Simulation summary

Task: estimate the r2SCAN+rVV10 result for GaN(0001) with 3 F per 4 outermost Ga atoms, after adsorbing 7.6 HF per nm² (in-plane supercell area: 1.05 nm2) (remark: a rebuilt layer, which a real surface needn't reach; the polar slab has an unscreened field).
Answer: mean Bader charge before modification of surface Ga bonded to 1 F of the added atoms 1.76 e, mean net atomic charge (Bader) after modification, surface Ga with 1 added F neighbours 1.83 e, mean back-bond length before the modification step for surface gallium that takes up 1 added F (only bonds to fluorine and nitrogen that remain intact) 1.973 Å and average length of intact back bonds to F and N after modification, for surface Ga bonded to 1 added F 1.985 Å

Task: estimate the r2SCAN+rVV10 result for initially clean diamond(100)-(2×1) with symmetric dimers after adsorption of 7.9 O atoms per nm² (in-plane supercell area: 1.01 nm2) (remark: a rebuilt layer, which a real surface needn't reach; r2SCAN+rVV10's magnetism here may be an artefact).
Answer: initial mean Bader charge on lifted surface C with 2 bonds to added O -0.04 e and ⟨q_Bader⟩ after modification, lifted surface C bonded to 2 added O 1.67 e

Task: estimate the r2SCAN+rVV10 result for SrO-terminated tetragonal SrTiO3 (001), bare before modification, with 5.0 O/nm² substituted by 2 Cl each (in-plane supercell area: 1.21 nm2) (remark: a rebuilt layer, which a real surface needn't reach).
Answer: mean Bader charge before modification of surface Sr bonded to 4 Cl of the added atoms 1.61 e, mean net atomic charge (Bader) after modification, surface Sr with 4 added Cl neighbours 1.60 e, average initial length of the Sr–O back bonds left unbroken by the modification, for surface Sr atoms that bond to 4 added Cl 2.633 Å and mean bond distance from surface Sr carrying 4 added Cl to its back-bonded O neighbours, intact bonds, after modification 2.656 Å

Task: estimate the r2SCAN+rVV10 result for AlN(0001), with NH2 on three in four of the top Al atoms and NH3 on the rest, after adsorbing 6.0 HCl per nm² (1.00 nm² cell) (remark: the polar slab has an unscreened field).
Answer: mean Bader charge before modification of surface Al bonded to 1 Cl of the added atoms 2.50 e, mean net atomic charge (Bader) after modification, surface Al with 1 added Cl neighbours 2.49 e, average initial length of the Al–N back bonds left unbroken by the modification, for surface Al atoms that bond to 1 added Cl 1.882 Å and mean bond distance from surface Al carrying 1 added Cl to its back-bonded N neighbours, intact bonds, after modification 1.877 Å